First-principles data

According to r2SCANh, ErBiTe3 [R3m] has a mass density of 7.20 g/cm³ and a decomposition energy ΔE_d (compound minus competing phases) of 27 meV/atom.
At the DFT (r2SCAN) level, TiMg6O8 [Fm-3m] shows a lattice thermal conductivity along the most conductive direction at 300 K (BTE, r2SCAN) of 12.59 W m-1 K-1.
At the DFT (r2SCAN) level, ZnAc2O2 [I4/mmm] shows a volume of 24.6 A^3/atom.
At the r2SCAN+rVV10 level, Ga2SiS [I-42d] shows an E_f of -0.33 eV/atom.
According to HSE06+D3, VScCl6 [P-31c] (remark: without scattering by spins) has a lattice thermal conductivity along the a axis at 300 K from the Boltzmann transport equation with HSE06 of 3.59 W m-1 K-1, a BTE-calculated LTC along the b axis at 300 K using HSE06 of 3.59 W m-1 K-1, a κ_L,c (300 K, BTE, HSE06) of 0.92 W m-1 K-1, a κ_L along the highest-κ_L direction (BTE, HSE06, 300 K) of 3.59 W m-1 K-1 and a mean lattice contribution to the thermal conductivity at 300 K with all elements monoisotopic (Boltzmann equation, HSE06) of 2.73 W m-1 K-1.
At the r2SCAN+rVV10 level, ZnCu2SiTe2Se2 (001) [Fmm2] shows a surface energy σ of 0.54 J m-2.
According to DFT (r2SCAN), Rh2V3 [I4/mmm] has a volume of 13.5 A^3/atom.
At the r2SCAN, with independent particles level, AgPt3La4 [Pmm2] shows a 248 nm k value of the film of 2.12 and a n_film(248 nm) of 1.84.
According to DFT (r2SCAN), Y6CdSi2 [Immm] has a bulk modulus B of 61 GPa.
According to DFT (r2SCAN), Gd2NaSe3 [C2/m] has a calculated energy band gap of 0.00 eV.
According to DFT (r2SCAN), Sr2Ir2Ge [C2/c] has a calculated energy band gap of 0.00 eV.
According to DFT (PBEsol), Cu3PtSr4 [Pmm2] has a net magnetization of 0.00 μB per atom.
At the Boltzmann equation in r2SCAN level, Ga2CuAsS2 [I-4m2] shows an off-diagonal fraction κ_OD/κ_L at 300 K (BTE, r2SCAN) of 1.10 %, a max-to-min anisotropy ratio of the phonon thermal conductivity at 300 K from r²SCAN BTE calculations of 1.54, a minimum over directions of the lattice thermal conductivity κ_l at 300 K from r2SCAN Boltzmann transport of 7.45 W m-1 K-1, a mean phonon Γ/ω at 300 K (r2SCAN BTE) of 1.75 % and an isotropic average of the lattice thermal conductivity tensor at 300 K (Boltzmann transport, r2SCAN meta-GGA) of 10.11 W m-1 K-1.
According to DD-r2SCANH with spin-orbit coupling, zinc-blende beryllium selenide has a calculated energy band gap of 3.93 eV. Experiment gives it a band gap of 4.0 eV.
According to DFT (r2SCAN), Hf5Ge2Sb2 [Cmce] has an E_f of -0.69 eV/atom.
According to hybrid DFT (HSE06), MoZnBaF7 [P21/c] has a calculated energy band gap of 4.47 eV.
At the a learned potential, Reuss's bound at 300 K, on a structure that the potential relaxed and DFT didn't level, tin dioxide [Pbcn] shows a bulk modulus in the Reuss approximation at 300 K computed with a machine-learned force field of 208.6 GPa. As measured, SnO2 (rutile, P42/mnm) has a bulk modulus of 212.3 GPa.
According to DFT (r2SCAN), ordered ZnSe0.8S0.2 [I-4] has a reflectance at a wavelength of 58.4 nm from time-dependent density functional theory of 4.8 %, a reflectance at a wavelength of 30.4 nm from time-dependent density functional theory of 0.18 %, a TDDFT absorption depth at 58.4 nm of 19.2 nm and a TDDFT absorption depth at 30.4 nm of 54.3 nm.
At the r2SCAN+rVV10 level, CdHg2Te3 [Cc] shows a net magnetization of 0.00 μB per atom.
At the r2SCAN+rVV10 level, InCu2S3 (132) [Fdd2] shows a surface energy σ of 0.71 J m-2.
According to DD-r2SCANH with spin-orbit coupling, GaZn2CuS4 [I-4] has a calculated energy band gap of 2.80 eV.
At the DFT (r2SCAN) level, In3Au3Ca [Pmmn] shows a bulk modulus B of 73 GPa.
At the r2SCAN+rVV10 level, Dy2TeSe2 [Immm] (remark: 4f levels left out) shows a calculated energy band gap of 1.69 eV.
According to DFT (r2SCAN), BeZn3Te4 (110) [I-42m] has a surface energy σ of 0.34 J m-2.
According to DFT (r2SCAN), grattarolaite (Fe3O7P) has a net magnetization of 0.00 μB per atom.
According to r2SCAN+rVV10, Ag2ZrTe3 [C2/m] has an E_f of -0.56 eV/atom.
According to HSE06 without spin-orbit coupling, averaged at 300 K, over all directions, Na6Ge2S7 [C2/c] (carriers: holes) has a direction-averaged hole mass m_h* from HSE06 without SOC of 5.59 m0.
According to a fit to the RPA's screening (on r2SCAN's bands), ZrCu2SeS2 [C2/m] has a screening parameter μ of 1.28 Å⁻¹.
According to DFT (r2SCAN), Zn2BO4H [P21] has an ε_∞ (r2SCAN) of 2.72.
According to Boltzmann equation in r2SCAN+rVV10, with Zn's mass set to 24.3, ordered Mg0.8Zn0.2S [R3m] (temperature: 300, grain: 20, mass of: Zn, mass: 24.3) has a Tr(κ_ph)/3 at T = 300 K from the phonon Boltzmann equation at the r2SCAN level, with one atomic species assigned a different mass of 27.37 W m-1 K-1, a r2SCAN Boltzmann-transport lattice thermal conductivity κ_l along the best-conducting direction at 300 K after mass substitution on one element of 29.31 W m-1 K-1, a κ_lat along the lowest-conductivity axis (T = 300 K, BTE, r²SCAN, mass of one atomic species changed) of 23.47 W m-1 K-1, a r2SCAN-BTE phonon thermal conductivity anisotropy factor (highest/lowest direction) at 300 K after changing the atomic mass of one element of 1.25, a direction-averaged κ_L at 300 K without isotope scattering (r2SCAN phonon BTE, modified atomic mass for one element) of 28.59 W m-1 K-1 and a r²SCAN BTE mode-averaged phonon linewidth normalized by frequency at 300 K with mass substitution on one element of 0.77 %.
According to DFT (r2SCAN), Ga4Co3Mn [P4/mmm] has a volume of 12.2 A^3/atom.
According to DFT (r2SCAN), CuTi5Sb3 (0001) [P63/mcm] has a work function Φ of 3.45 eV.